formula	symmetry	system	method	remark	result
TaMnB4	P6/mmm	neutral B-on-Mn antisite, supercell of 48 atoms	r2SCAN meta-GGA	doubtful	total spin moment per cell 0.944 Bohr magnetons
BiSbSe2Te	R3m	substitutional Ti impurity at the Sb site, doped with 14.3% titanium	rev-vdW-DF2	doubtful: the moment doesn't fit the electron count, so bands are partly filled on this k-mesh	total spin moment per cell 0.745 Bohr magnetons; highest spin moment of any atom 0.412 Bohr magnetons
In2Ga6N7As	P3m1	neutral missing In atom (site 1 of 2), supercell of 48 atoms	SCAN0	doubtful: the moment doesn't fit the electron count, so bands are partly filled on this k-mesh	total spin moment per cell 2 Bohr magnetons; highest spin moment of any atom 0.535 Bohr magnetons
stannite Cu2CdSiTe4	-	substitutional Se impurity at the Cu site, 1 in every 8 substituted	revPBE0	-	total spin moment per cell 1 Bohr magnetons; highest spin moment of any atom 0.216 Bohr magnetons
TiGe3O8	P2/m	neutral Ti vacancy, 48-atom cell	DFT-LDA	-	total spin moment per cell 0.000 Bohr magnetons; highest spin moment of any atom 0.000 Bohr magnetons
lanthanum stannate	Fd-3m	substitutional As impurity at the O site (next to 4 La), 1 in every 28 substituted	DFT (PBEsol)	-	total spin moment per cell 1 Bohr magnetons; highest spin moment of any atom 0.413 Bohr magnetons
alpha-tellurium dioxide	-	substitutional Ir impurity at the Te site, 1 in every 8 substituted	SOGGA	-	total spin moment per cell 1 Bohr magnetons; highest spin moment of any atom 0.579 Bohr magnetons
Mn3Cu4Ge2	P-62m	substitutional As impurity at the Ge site, 1 in every 6 substituted	r2SCAN meta-GGA	doubtful	total spin moment per cell 32.73 Bohr magnetons